Simulation summary

Calculations on an oxygen self-interstitial next to an oxygen self-interstitial in C-type yttrium sesquioxide (charge -1, spin 1/2, about C1 symmetry, nucleus: O with 1 O at 1.46 Å and 3 Y at 2.29 to 2.40 Å, part of the defect, 4.46 Å from the atom with the most spin) with HSE06 hybrid DFT (remark: this charge is never the stable one) yield a principal component of A(¹⁷O) with the smallest absolute value of -0.66 MHz, an oxygen-17 hyperfine interaction tensor eigenvalue with the middle absolute value of -0.80 MHz, a largest-magnitude principal value of the ¹⁷O hyperfine tensor of -2.30 MHz and a core-polarisation term of the isotropic ¹⁷O HFCC of 0.41 MHz. Calculations on a silver substitutional on aluminum in α-aluminum(III) oxide (charge -1, spin 1/2, about C1 symmetry, nucleus: O with 3 Al at 1.80 to 1.92 Å and 1 Ag at 2.27 Å, 2.27 Å from the atom with the most spin) with HSE06 hybrid DFT yield a principal component of A(¹⁷O) with the smallest absolute value of -8.00 MHz, an oxygen-17 hyperfine interaction tensor eigenvalue with the middle absolute value of -8.05 MHz, a largest-magnitude principal value of the ¹⁷O hyperfine tensor of -35.8 MHz and a core-polarisation term of the isotropic ¹⁷O HFCC of 7.27 MHz. With HSE06 hybrid DFT, we obtain for a calcium substitutional on gallium next to the lithium interstitial in beta-gallium sesquioxide (charge +1, spin 1/2, on the Ga site with 6 O at a mean 2.00 Å, about C1 symmetry, nucleus: O with 3 Ga at 1.84 to 1.97 Å, 2.78 Å from the atom with the most spin) a principal component of A(¹⁷O) with the smallest absolute value of -2.35 MHz, an oxygen-17 hyperfine interaction tensor eigenvalue with the middle absolute value of -2.62 MHz, a largest-magnitude principal value of the ¹⁷O hyperfine tensor of -37.6 MHz and a core-polarisation term of the isotropic ¹⁷O HFCC of 9.71 MHz. Calculations on a fluorine substitutional on oxygen next to a lanthanum substitutional on hafnium in HfO₂ (hafnium(IV) oxide) (space group Pca2₁) (charge +1, spin 1/2, on the O site with 3 Hf at a mean 2.10 Å, about C1 symmetry, nucleus: O with 3 Hf at 2.03 to 2.14 Å, 4.54 Å from the atom with the most spin) with HSE06 hybrid DFT (remark: a lower, rearranged state exists; the electron may be partly the host's own) yield a principal component of A(¹⁷O) with the smallest absolute value of 0.54 MHz, an oxygen-17 hyperfine interaction tensor eigenvalue with the middle absolute value of 0.62 MHz, a largest-magnitude principal value of the ¹⁷O hyperfine tensor of -9.59 MHz and a core-polarisation term of the isotropic ¹⁷O HFCC of 2.76 MHz. Calculations on an oxygen self-interstitial next to an oxygen self-interstitial in A-type lanthanum sesquioxide (charge -1, spin 1/2, about C1 symmetry, nucleus: O with 4 La at 2.34 to 2.42 Å and 1 O at 2.49 Å, 2.49 Å from the atom with the most spin) with HSE06 hybrid DFT (remark: this charge is never the stable one) yield a principal component of A(¹⁷O) with the smallest absolute value of -3.02 MHz, an oxygen-17 hyperfine interaction tensor eigenvalue with the middle absolute value of -3.15 MHz, a largest-magnitude principal value of the ¹⁷O hyperfine tensor of -52.0 MHz and a core-polarisation term of the isotropic ¹⁷O HFCC of 14.0 MHz. With HSE06 hybrid DFT, we obtain for a platinum substitutional on hafnium in HfZrO₄ (hafnium zirconate) (space group Pc) (polar orthorhombic phase, Hf and Zr in alternate (001) planes, charge -1, spin 1/2, about C1 symmetry, nucleus: O with 1 Pt at 2.07 Å, 1 Hf at 2.17 Å and 2 Zr at 2.18 to 2.27 Å, 2.07 Å from the atom with the most spin) a principal component of A(¹⁷O) with the smallest absolute value of -8.42 MHz, an oxygen-17 hyperfine interaction tensor eigenvalue with the middle absolute value of -8.60 MHz, a largest-magnitude principal value of the ¹⁷O hyperfine tensor of -17.9 MHz and a core-polarisation term of the isotropic ¹⁷O HFCC of 1.85 MHz. Calculations on a scandium substitutional on magnesium next to a titanium substitutional on magnesium in rock-salt magnesium monoxide (charge +1, spin 1, about C2v symmetry, nucleus: O with 1 Sc at 2.10 Å and 5 Mg at 2.13 to 2.14 Å, 3.6 Å from the atom with the most spin, mean of 2 alike) with HSE06 hybrid DFT yield a principal component of A(¹⁷O) with the smallest absolute value of 0.37 MHz, an oxygen-17 hyperfine interaction tensor eigenvalue with the middle absolute value of 0.40 MHz, a largest-magnitude principal value of the ¹⁷O hyperfine tensor of -0.55 MHz and a core-polarisation term of the isotropic ¹⁷O HFCC of -0.04 MHz. With HSE06 hybrid DFT, we obtain for an aluminum substitutional on silicon next to the lithium interstitial in alpha-quartz silicon(IV) oxide (space group P3₂21) (charge -1, spin 1/2, about C1 symmetry, nucleus: O with 2 Si at 1.60 to 1.63 Å, 3.63 Å from the atom with the most spin) (remark: this charge is never the stable one) a principal component of A(¹⁷O) with the smallest absolute value of -24.2 MHz, an oxygen-17 hyperfine interaction tensor eigenvalue with the middle absolute value of -24.5 MHz, a largest-magnitude principal value of the ¹⁷O hyperfine tensor of -36.6 MHz and a core-polarisation term of the isotropic ¹⁷O HFCC of 2.62 MHz. Calculations on Ti on Hf's site next to a vacancy of Hf in HfSiO4 (space group I41/amd) (charge -1, spin 1/2, about C1 symmetry, nucleus: O with 1 Si at 1.58 Å and 1 Hf at 2.00 Å, 2.9 Å from the atom with the most spin) with HSE06 hybrid DFT (remark: this charge is never the stable one) yield a principal component of A(¹⁷O) with the smallest absolute value of 0.36 MHz, an oxygen-17 hyperfine interaction tensor eigenvalue with the middle absolute value of 0.46 MHz, a largest-magnitude principal value of the ¹⁷O hyperfine tensor of -12.4 MHz and a core-polarisation term of the isotropic ¹⁷O HFCC of 3.29 MHz. Calculations on a silicon substitutional on zirconium next to the hydrogen interstitial in monoclinic zirconium(IV) oxide (charge 0, spin 1/2, about C1 symmetry, nucleus: O with 1 H at 1.00 Å and 3 Zr at 2.17 to 2.26 Å, 2.92 Å from the atom with the most spin) with HSE06 hybrid DFT (remark: this charge is never the stable one) yield a principal component of A(¹⁷O) with the smallest absolute value of -51.5 MHz, an oxygen-17 hyperfine interaction tensor eigenvalue with the middle absolute value of -51.7 MHz, a largest-magnitude principal value of the ¹⁷O hyperfine tensor of -94.9 MHz and a core-polarisation term of the isotropic ¹⁷O HFCC of 11.2 MHz. With HSE06 hybrid DFT, we obtain for a nitrogen substitutional on oxygen next to a sodium substitutional on zinc in wurtzite zinc monoxide (charge +2, spin 1, about C1 symmetry, nucleus: O with 4 Zn at 1.93 to 1.98 Å, 3.15 Å from the atom with the most spin) a principal component of A(¹⁷O) with the smallest absolute value of -2.20 MHz, an oxygen-17 hyperfine interaction tensor eigenvalue with the middle absolute value of -2.26 MHz, a largest-magnitude principal value of the ¹⁷O hyperfine tensor of -6.63 MHz and a core-polarisation term of the isotropic ¹⁷O HFCC of 0.98 MHz. With HSE06 hybrid DFT, we obtain for a cadmium substitutional on germanium in rutile germanium(IV) oxide (charge 0, spin 1, about D2h symmetry, nucleus: O with 2 Ge at 1.84 to 1.87 Å and 1 Cd at 2.06 Å, 2.06 Å from the atom with the most spin, mean of 4 alike) a principal component of A(¹⁷O) with the smallest absolute value of -0.33 MHz, an oxygen-17 hyperfine interaction tensor eigenvalue with the middle absolute value of -0.86 MHz, a largest-magnitude principal value of the ¹⁷O hyperfine tensor of -65.6 MHz and a core-polarisation term of the isotropic ¹⁷O HFCC of 18.1 MHz.